Calculated properties

According to LAK, BeZnGe₂N₄ (space group Aem2) (remark: doubtful: it includes the strain energy of another functional's geometry) has an enthalpy of formation of -0.43 eV atom⁻¹.
According to r2SCAN meta-GGA, Ir₄HgTl₃ (space group P4/mmm) has an enthalpy of formation of 0.58 eV atom⁻¹.